DFT-r2SCAN predicts that In2Ga3AlAs6 in #115 has a calculated smallest direct gap of 0.667 eV.
BEEF-vdW predicts that MoAl in #8 has a density of states within about 0.2 eV of the Fermi level of 0.710 states/eV per atom.
DFT-HSE06 gives Ba3MgO4 in #167 a calculated band gap of 3.41 eV.
DFT-PBEsol gives Sr2Al3Ge in #166 a volume of 22.3 Å³/atom.